| compound | symmetry | functional | result |
|---|---|---|---|
| Rb3CaHg2Br9 | P-3m1, No. 164 | r²SCAN+rVV10 | Hg-site V_zz -0.125 ×10²¹ V/m²; mercury electric field gradient (EFG) asymmetry parameter 0.00 |
| Lu2Hf2O7 | C2/m | GW (G0W0 from r²SCAN) | computed min. direct gap 6.66 eV; computed energy gap including spin-orbit interaction 6.32 eV; computed minimum direct band gap with spin-orbit coupling 6.52 eV |
| Rb2CaSn2S4 | C2/m | r²SCAN+rVV10 shifted to the HSE06 gap | absorption threshold for vertical transitions at α = 10 μm⁻¹ 2.31 eV |
| Cu3NiSe4 | I-42m | r²SCAN + spin-orbit coupling | magneto-crystalline anisotropy energy density K_MCA 0.050 MJ/m³; magnetocrystalline energy 0.050 meV per magnetic atom |